Computed values

tetragonal Cd4MgO5 (#87) was studied in r2SCAN, where its Mg-projected ⟨ωph⟩ equals 262 cm⁻¹, its Cd-projected ⟨ωph⟩ equals 134 cm⁻¹ and its O-projected ⟨ωph⟩ equals 342 cm⁻¹. monoclinic La2BaF8 (#12) was studied in r2SCAN, where its Ba-projected ⟨ωph⟩ equals 106 cm⁻¹, its La-projected ⟨ωph⟩ equals 138 cm⁻¹ and its F-projected ⟨ωph⟩ equals 247 cm⁻¹. Within r²SCAN+rVV10, Ag2MnSnSe4 (Pmn21) is found to have an average phonon frequency ⟨ω⟩ of 127 cm⁻¹, a Debye temperature from the mean phonon frequency of 244 K, a largest gap in the vibrational density of states (VDOS) of 12 cm⁻¹, a zero-point energy of 23.6 meV per atom and a constant-volume specific heat capacity at 298 K of 0.272 J/g·K. Within r²SCAN+rVV10, rhombohedral PrKTe2 (#166) is found to have a K-projected ⟨ωph⟩ of 112 cm⁻¹, a Pr-projected ⟨ωph⟩ of 97 cm⁻¹ and a Te-projected ⟨ωph⟩ of 92 cm⁻¹. triclinic CrAlLa3Se7 (#1) was studied in r²SCAN+rVV10, where its La-projected ⟨ωph⟩ equals 103 cm⁻¹, its Al-projected ⟨ωph⟩ equals 321 cm⁻¹, its Cr-projected ⟨ωph⟩ equals 163 cm⁻¹ and its Se-projected ⟨ωph⟩ equals 136 cm⁻¹. triclinic FeCu2AsO6 (#1) was studied in r²SCAN+U, where its Cu-projected ⟨ωph⟩ equals 205 cm⁻¹, its Fe-projected ⟨ωph⟩ equals 227 cm⁻¹, its As-projected ⟨ωph⟩ equals 287 cm⁻¹ and its O-projected ⟨ωph⟩ equals 447 cm⁻¹. trigonal ScLiCs2I6 (#164) was studied in r²SCAN+rVV10, where its Cs-projected ⟨ωph⟩ equals 40 cm⁻¹, its Li-projected ⟨ωph⟩ equals 219 cm⁻¹, its Sc-projected ⟨ωph⟩ equals 190 cm⁻¹ and its I-projected ⟨ωph⟩ equals 70 cm⁻¹. tetragonal Au2Hf (#139) was studied in r2SCAN, where its Hf-projected ⟨ωph⟩ equals 112 cm⁻¹ and its Au-projected ⟨ωph⟩ equals 95 cm⁻¹.